Calculated properties

compound, space group, case, method, remark, result
Zn3AuNi2, P4/mmm, in the unit cell of Ni2AuCu3, WC, doubtful, "near-Fermi-level density of states (DOS, window half-width ≈ 0.2 eV) 0.419 states/eV per atom"
CuCNSe, R3m, -, GW (G0W0 from HSE06), -, calculated band gap Eg 3.4 eV
MgGeP2, I-42d, "[100], [001] shear strain component = +1.5%", HSE, without LO-TO splitting, highest-frequency Γ mode without LO–TO splitting 393 1/cm
AlAg3, Pmm2, in the unit cell of Ag3In, LDA, "doubtful: the k-mesh, or the interpolation on it, may be too coarse", "near-Fermi-level density of states (DOS, window half-width ≈ 0.2 eV) 0.313 states/eV per atom"
Zn5Ca3S5Se3, P3m1, -, r²SCAN, -, mean high-frequency relative permittivity 5.000; long-wavelength refractive index n∞ averaged over polarisation directions 2.236
In6Sb2Se3S, Amm2, -, PET-OMAD-S (machine-learned potential), -, mean atomic volume 25 A^3/atom
Si3Ni2, I4/mmm, -, r²SCAN, -, ΔHf -0.1 eV per atom
HfGe, Cmcm, -, r²SCAN, doubtful, average Fermi velocity 4.338 10⁵ m/s
SnTa3, P4/mmm, -, HSE, -, ΔHf -0.1 eV per atom
BaSrZn4In2Ga2, Amm2, -, r²SCAN, without LO-TO splitting, highest-frequency Γ mode without LO–TO splitting 184 1/cm
VCsSSe2, P-1, -, rSCAN, doubtful: it includes the strain energy of another functional's geometry, ΔHf -1.1 eV per atom
ZrRhCoAl, F-43m, -, vdW-DF2, not the ground state, frequency of the lowest Γ-point optical mode (negative values denote imaginary frequencies) 161.6 1/cm
Be2SiCN4, I2_12_12_1, -, rMS-RPBEl, -, mean atomic volume 8 A^3/atom
K6OTe2, Fm-3m, -, r²SCAN, -, conduction-band effective mass 0.34 m₀
YInN2, I41/amd, -, MVS, -, calculated lowest direct band-gap energy E_dir 2.196 eV
Bi2Ti4Sb5As, Amm2, -, GGA-PBEsol, -, incompressibility 97 GPa